Simulation summary

Task: estimate the PBEsol on HSE06 geometries result for Ti on the Hf site neighboring Si on the Hf site (Ti_Hf–Si_Hf) in o-HfO2 (Pca2_1) (charge +1, spin 1/2, about C1 symmetry, nucleus: Hf with 7 O at 2.08 to 2.25 Å, 3.64 Å from the atom with the most spin) (remark: a lower, rearranged state exists; the electron may be partly the host's own; the isotropic part lacks core polarization).
Answer: A_iso(¹⁷⁷Hf) -8.31 MHz and dipolar ¹⁷⁷Hf hyperfine coupling constant T (A∥ = a_iso + 2T) 0.15 MHz

Task: estimate the HSE06-D3(BJ)//r²SCAN+rVV10 with a ωB97M-V cluster correction result for the reaction O-SnCl3* + NH3 → O-SnCl2(NH2)* + HCl (co-reactant's ligand exchange; following O-H* + SnCl4 → O-SnCl3* + HCl; the grafted Sn is bonded to one O of the surface) on α-cristobalite SiO2(101) with 4.9 single silanols per nm² (1.63 nm² cell) (remark: r2SCAN+rVV10 missed its lab check on barriers; a lower path may exist).
Answer: energy barrier relative to the adsorbed reactants 1.50 eV, E_TS relative to the separated reactants 0.22 eV, reverse activation energy relative to the adsorbed products 0.09 eV and overall barrier for reaction and desorption, taken as the largest uphill energy difference from any earlier to any later state 1.84 eV